GGA-PBE gives a La_Ba center in Pt₅Ba (P6/mmm) (biaxial ε_∥ = -1.5% on (0001), 25% La) an electronic DOS in a window of about ±0.4 eV centered on the Fermi energy of 0.705 states/eV per atom.

PBE+D3(BJ) gives a Ca_La center in NaCl-type LaAs (12.5% Ca-doped) an electronic DOS in a window of about ±0.4 eV centered on the Fermi energy of 0.326 states/eV per atom.

r²SCAN predicts that a neutral V_W center in WNbC₂ (P-6m2) (32-atom host supercell) has an electronic DOS in a window of about ±0.4 eV centered on the Fermi energy of 0.276 states/eV per atom.

GGA-PBE predicts that a P_C center in ZrHf₅CN₅ (P1) (1 in every 4 substituted) has an electronic DOS in a window of about ±0.4 eV centered on the Fermi energy of 0.295 states/eV per atom.

GFN1-xTB (tight binding) gives ordered NbWS₂.₅Se₁.₅ (Pm) (remark: doubtful: the average over energy may be far from the value at the Fermi level itself, and can even change the other way) an electronic DOS in a window of about ±0.4 eV centered on the Fermi energy of 0.517 states/eV per atom.

r²SCAN predicts that Al₁₀Co₃PtRh (Pm) has an electronic DOS in a window of about ±0.4 eV centered on the Fermi energy of 0.369 states/eV per atom.

r²SCAN predicts that CdSnSbBi (R3m) has an electronic DOS in a window of about ±0.4 eV centered on the Fermi energy of 0.166 states/eV per atom.

WC gives a Cu_Ni center (next to 4 Fe, 4 Ni and 4 Pt) in Ni₃Pt₃Fe₂ (P4mm) (16.7% Cu-doped) an electronic DOS in a window of about ±0.4 eV centered on the Fermi energy of 0.919 states/eV per atom, a spin polarisation near the Fermi level of -49.96 %, a net spin magnetization integrated over the cell of 18.2 μ_B and a largest local spin magnetic moment μ_spin of 3.213 μ_B.